Computed values

[r2SCAN+rVV10] HCl adsorbate on a hydroxylated monoclinic ZrO2(001) surface with a bridging OH coverage of 7.5 per nm², adsorbed as the whole molecule, 0.93 per square nanometre (remark: at best metastable, as a reacted form is lower in r2SCAN+rVV10): shortest bond from adsorbate Cl to surface Zr = 3.15 Å, shortest hydrogen bond (Cl-H···O, from the adsorbate's H to the acceptor) = 1.74 Å, largest change in Cl-H bond length on adsorption = 0.055 Å